Calculated properties

Cs₃ClBr₂ (#164) was studied in MACE-MPA-0+D3(BJ) (machine-learned potential), where its lowest zone-centre optic mode frequency (negative when imaginary) equals 39.33 cm^-1.